amorphous SiBCN network in which 8% of the atoms are hydrogen (simulation cell Si28B24N54C8H10), reaction B-N + CH3OH → B-OCH3 + H-N of one molecule with one B-N bond, at one 1.45 Å bond picked for a low transition state, with the attacked B bonded to 3 N, and the leaving N to 1 H and 2 B at angles of 104° and 118° to the bond, with the molecule beside it, before it reacts by r²SCAN+rVV10 (remark: the glass is a bond-switching model) => Bader charge of the attacked B 2.30 e, Bader charge of the leaving N -1.95 e, Bader charge of the molecule's O -1.28 e, Bader charge of the transferred H 0.64 e